Formula  System  Method  Remark  Site-projected s spin magnetisation (PAW sphere) [electrons]  p component of the local spin magnetization in the PAW sphere [electrons]  Spin-up minus spin-down d occupation in the atom's PAW sphere [electrons]
a-InGaZnO4 (cooling rate 3 K/ps)  Zn atom (neighbours O at 1.97, 2.01, 2.05 and 2.06 Å; nearest metal Zn at 2.79 Å; 4.61 Å from the defect) at an O vacancy (charge +1; the missing O was bonded to 1 Ga and 3 Zn; nearest metals Ga at 1.9 Å, Zn at 2.1 Å, Zn at 2.8 Å, Zn at 3.1 Å and Ga at 3.3 Å)  HSE06 on r2SCAN geometries  a learned potential made the glass; it may ionize in a larger cell; this form is never the stable one in HSE06  0.003  0.002  0.001